Calculated properties

When the reaction O-WF5* + tBuOH → O-WF4(OtBu)* + HF (co-reactant's ligand exchange; following O-H* + WF6 → O-WF5* + HF; the grafted W is bonded to one O of the surface) on (101) surface of α-cristobalite SiO2 with 4.9 Q³ silanols per nm² (simulation cell of area 1.63 nm²) is calculated with r2SCAN+rVV10 (remark: charges from the smooth valence density), the Bader charge of the reacting W atom at the transition state is 3.31 e, the Bader charge of the reacting F atom at the transition state is -0.73 e, the Bader charge of the reacting O atom at the transition state is -1.10 e and the Bader charge of the reacting H atom at the transition state is 0.72 e.
We ran r2SCAN with HSE06 band edges + a polaron self-interaction correction on K replacing Dy (K_Dy) in dysprosium oxide (space group Ia-3) (8a site, 6-fold coordinated by O, average neighbour distance 2.28 Å, at the chemical potentials giving the lowest formation energy, μ_K = -1.84 eV and μ_Dy = -7.83 eV referenced to the elements) (remark: the guest's 4f shell is frozen; not checked against measurements) and found that its formation energy with Fermi level at valence band top (charge -1) is 4.83 eV.
When Rh(CH2CHCH2)(CO)2* → Rh(CH2CHCH2)(CO)* + CO* on the (110) face of RhAl, Al/Rh-terminated, with 7.9 H nm⁻² preadsorbed (A = 1.01 nm²) is calculated with rev-vdW-DF2 (remark: this method missed its lab check on clean surfaces' barriers), the activation barrier from the adsorbed reactant is 0.43 eV, the energy of the transition state relative to the gas-phase reactant is -1.80 eV and the energy of the transition state less that on the clean surface, both relative to the gas is 0.87 eV.
We ran PBEsol (partly with r2SCAN force constants) + T-matrix and Boltzmann transport on interstitial Cu in C (space group Fd-3m) (charge -2, 1 unpaired electron, no free-carrier scattering, 1e20 defects/cm³) (remark: the same calculation in r2SCAN missed its lab check on dopants that give free carriers; leaves out scattering by the defect's spin or reorientation; from a small supercell, whose images affect the defect strongly) and found that its lattice thermal conductivity at 200 K is 428 W/(m K), its lattice thermal conductivity at 400 K is 300 W/(m K) and its lattice thermal conductivity at 600 K is 284 W/(m K).
When adsorbed IrF6 on Ir(100) is calculated with rev-vdW-DF2, the zero-point energy change on adsorption is -0.02 eV, the net Bader charge on the adsorbate is -1.33 e, the work function change on adsorption (one adsorbate per 1.19 nm²) is 1.24 eV and the highest harmonic wavenumber of the adsorbate is 624 cm-1.
When O interstitial near the amorphous Al2O3/amorphous SiO2 interface (0.3 Å into the amorphous SiO2 from interface 2, bonded to 1 Al + 1 O + 1 Si at charge 0, bonded to 3 Al at charge -2) is calculated with HSE06 (remark: one site in one model; its depth differs with its charge; this method missed its lab check; includes rebonding), the mass-weighted displacement ΔQ between the charge states (0/-2) is 17.1 amu^½ Å.
We ran r2SCAN with semicore states on an O atom (bonded to 2 In and 2 Zn at 2.03 to 2.20 Å) in amorphous In-Ga-Zn oxide (In:Ga:Zn = 1:3:6) (defect-free, quenched sample 5) (remark: such values missed their lab check; a learned potential made the glass) and found that its quadrupole coupling C_Q of ¹⁷O is -3.11 MHz.
We ran r2SCAN ΔSCF on r2SCAN+rVV10 geometries on a Si atom (bonded to 4 C) of intact adsorbed SiMe4 on bare β-Si3N4(0001) (coverage 0.67 per nm²) (remark: its lab check passed, but had no case like this; the surface is metastable, as it has a lower form; at best metastable, as a reacted form is lower) and found that its core-level Si 2p3/2 binding energy (from the vacuum level of the adsorbate-free surface, calibrated to one measured line) is 106.66 eV, its core-level Si 2p3/2 binding-energy shift (relative to the substrate's own line) is -0.15 eV, its initial-state part of the Si 2p3/2 shift (relative to the substrate's own line) is -0.37 eV and its final-state (screening) part of the Si 2p3/2 shift (relative to the substrate's own line) is 0.22 eV.
When the reaction AlH(CH3)2* → AlH(CH3)* + CH3* on Al-terminated θ-CuAl2(001) precovered with 3.8 (Cp) per nm² (A = 1.83 nm²) is calculated with optB88-vdW//rev-vdW-DF2 (remark: the same calculation in rev-vdW-DF2 missed its lab check on clean surfaces' barriers; the barrier may be far too high, as the path may not begin at the reactant's lowest pose; the saddle has no imaginary mode on a rigid slab; the surface itself rearranges; the layer rearranges into a higher form than its reference, and a lower one may exist; the search may have missed a lower arrangement of the layer), the energy of the transition state relative to the gas-phase reactant is 0.35 eV.
When an O atom (bonded to 1 In and 2 Ga; 2.60 Å from the defect) at interstitial H (charge -1; as H on metal; nearest metals Ga at 1.6 Å, In at 2.6 Å, Ga at 2.7 Å, Zn at 2.7 Å and Ga at 2.8 Å) in amorphous 2:1:1 indium-gallium-zinc oxide is calculated with LAK on r2SCAN geometries (remark: such values missed their lab check; a learned potential made the glass; usually not the lowest form at this charge; the sign means little, as η is near 1), the quadrupole coupling C_Q of ¹⁷O is -3.38 MHz.
When Mo(PF3)6* → Mo(PF3)5* + PF3* on Mo(110) precovered with 4.6 H atoms/nm² (A = 1.75 nm²) is calculated with harmonic transition-state theory on RPBE//rev-vdW-DF2 (remark: a ligand is bound by another atom than usual; only an estimate, as no saddle converged; may be too fast, as any rise to the separated fragments isn't counted; the reactant is unbound in this method, so this means little), the log10 of the forward rate constant in s⁻¹ (200 °C) is 6.2, the log10 of the forward rate constant in s⁻¹ (300 °C) is 7.1 and the log10 of the forward rate constant in s⁻¹ (400 °C) is 7.8.
When an O atom (of a hydroxyl; neighbours Zn at 2.04 Å (which has 4 O), In at 2.20 Å (6 O), Zn at 2.25 Å (4 O); H at 0.965 Å; 0.97 Å from the defect) at interstitial H (charge +1; as a hydroxyl; nearest metals Zn at 2.6 Å, In at 2.7 Å, Zn at 2.8 Å, In at 2.9 Å and In at 3.2 Å) in amorphous In-Zn-O with In:Zn = 5:1 (convolved with a 1 eV broadening function, energies calibrated on the observed peak of ZnO) is calculated with r2SCAN with a full core hole (remark: such values missed their lab check; a learned potential made the glass), the onset of the O K-edge absorption (where the cross-section reaches 0.25 Mb) is 533.31 eV, the centroid of the O K-edge absorption (over 528 to 548 eV) is 539.07 eV, the peak energy of the O K-edge absorption (1st of 2 peaks) is 535.6 eV and the peak energy of the O K-edge absorption (2nd of 2 peaks) is 545.4 eV.